Computed values

| formula | space group | method | result |
|---|---|---|---|
| CuSnBi intermetallic | I4mm | r2SCAN+rVV10 | calculated density 9.394 g cm⁻³; mean nearest-neighbour (NN) spacing 2.865 Å |
| ruthenium platinum nickel silicide (RuPt4NiSi4) | Amm2 | r2SCAN | calculated density 12.25 g cm⁻³; mean nearest-neighbour (NN) spacing 2.436 Å; lattice constant a 7.348 Å; b-axis lattice constant 3.191 Å; lattice parameter c 12.17 Å; average Si-site bond length (first coordination sphere) 2.489 Å |